Compound & Space group & Case & Method & Remark & Result \\
\hline
Al & - & film with its surfaces parallel to the (311) planes, t ≈ 11 Å, outermost Al atoms replaced with In & RPBE & doubtful & average DOS within approximately ±0.2 eV of the Fermi level 0.343 states/eV per atom \\
RuNiSi4 & C2/m & (100) surface, 18.6 Å film & GGA-PBEsol & - & average DOS within approximately ±0.2 eV of the Fermi level 0.311 states/eV per atom \\
InGaNSb & R3m, #160 & (11-20) facet, film thickness 5.8 Å & GGA-PBEsol & doubtful & average DOS within approximately ±0.2 eV of the Fermi level 0.144 states/eV per atom \\
Ni2AlBi & Pmn21 & (100) surface, 5.9 Å film & GGA-PBE & - & average DOS within approximately ±0.2 eV of the Fermi level 0.630 states/eV per atom \\
Ti$_2$CrN$_3$ & Immm, #71 & (010) facet, film thickness 4.2 Å & PW91 & - & average DOS within approximately ±0.2 eV of the Fermi level 0.421 states/eV per atom; degree of spin polarisation around E$_F$ 2.78 %; largest single-site spin moment (m$_{max}$) 2.581 μ_B \\
CoAl$_5$ & P2/m, #10 & (001) facet, film thickness 19.4 Å & r²SCAN & - & average DOS within approximately ±0.2 eV of the Fermi level 0.458 states/eV per atom \\
RuOCl$_2$ & Immm, #71 & 2D form, 3L & LDA & - & average DOS within approximately ±0.2 eV of the Fermi level 0.252 states/eV per atom \\
TaW & Cmmm, #65 & (010) facet, film thickness 6.9 Å & WC & - & average DOS within approximately ±0.2 eV of the Fermi level 0.935 states/eV per atom \\